Within r2SCAN+rVV10 with HSE06 band edges, a film of BaNiO3(10-10) (P63/mmc) on Ta2O5(100) (C2/c) is found to have a band offset VBM(BaNiO3) − VBM(Ta2O5) of 0.69 eV and a band offset CBM(BaNiO3) − CBM(Ta2O5) of -0.80 eV.

a film of AgInTe2(110) (I-42d) on HgCdTe2(100) (P-4m2) [zincblende (110)], fit 2 was studied in r2SCAN+rVV10 (remark: not checked against measurements), where its band offset VBM(AgInTe2) − VBM(HgCdTe2) equals 0.10 eV and its band offset CBM(AgInTe2) − CBM(HgCdTe2) equals 0.44 eV.

Within r2SCAN+rVV10, BaSnO3(100) (Pm-3m) covered by AgScO2(01-12) (R-3m) is found to have a work of separation W_sep of 1.23 J m-2, a shortest interatomic distance across the interface of 2.06 angstrom and an interface dipole Δ of 0.19 eV.

Rh deposited on InAlAs2(001) was studied in r2SCAN with HSE06 band edges (remark: this method failed a lab check: a barrier's change between two contacts on one III–V crystal; this method failed a lab check: a barrier's change between two nitrides or other such compounds on Si or Ge), where its electron injection barrier equals 0.82 eV and its hole injection barrier equals 0.54 eV.

a film of InGaO3(10-12) (P63/mmc) on BP(110) (F-43m) was studied in r2SCAN+rVV10 with HSE06 band edges, where its band offset VBM(InGaO3) − VBM(BP) equals -3.24 eV and its band offset CBM(InGaO3) − CBM(BP) equals -1.89 eV.

a-ZrO2 covered by crystalline Hf3NbC4 was studied in DFT (r2SCAN) (remark: a learned potential made the glass), where its electrode work function (WF) after interface cleavage equals 3.379 eV and its unrelaxed work of separation equals 2.238 J m-2.

TiRu deposited on GaN(0001) was studied in DFT (r2SCAN), where its interface energy per unit area equals 1.90 J m-2.

Within r2SCAN+rVV10 with HSE06 band edges, Os(0001) on Sr-ended SrZrO3(101) is found to have an electron injection barrier of 2.15 eV.

Within r2SCAN+rVV10 with HSE06 band edges, P63/mmc Ti(0001) on F-43m ZrCoBi(110) (remark: this method failed a lab check: a barrier's change between two metals on one substrate) is found to have an electron injection barrier of 0.37 eV and a hole injection barrier of 0.92 eV.

Within r2SCAN with HSE06 band edges, MgRh on 6H-SiC(000-1) (remark: this method failed its lab check) is found to have an electron injection barrier of 1.78 eV and a hole injection barrier of 1.13 eV.

Within r2SCAN with HSE06 band edges, PtSn4 on Ga2AsSb(001) (remark: this method failed its lab check) is found to have an electron injection barrier of 0.18 eV and a hole injection barrier of 0.23 eV.

Within r2SCAN+rVV10 with HSE06 band edges, a film of KNO3(11-20) (R3m) on HfS2(0001) (P-3m1) is found to have a band offset VBM(KNO3) − VBM(HfS2) of -0.79 eV and a band offset CBM(KNO3) − CBM(HfS2) of 2.42 eV.

KAgO(101) (I4/mmm) covered by CdSe(110) (F-43m) was studied in r2SCAN+rVV10, where its work of separation W_sep equals 0.57 J m-2, its shortest interatomic distance across the interface equals 2.20 angstrom and its interface dipole Δ equals 2.36 eV.

a film of MgO(100) (Fm-3m) on In4Se3(010) (Pnnm) was studied in r2SCAN+rVV10 with HSE06 band edges, where its band offset VBM(MgO) − VBM(In4Se3) equals -2.10 eV and its band offset CBM(MgO) − CBM(In4Se3) equals 3.97 eV.

a-Al2O3 covered by crystalline IrNb, interfacial oxygen 7 nm⁻² was studied in r2SCAN with HSE06 band edges (remark: a learned potential made the glass; doubtful), where its hole injection barrier equals 3.74 eV.

Within r2SCAN+rVV10, PbSe(100) (Fm-3m) covered by VTc(100) (Pm-3m) (remark: this method failed a lab check: work of separation) is found to have a work of separation W_sep of 2.70 J m-2.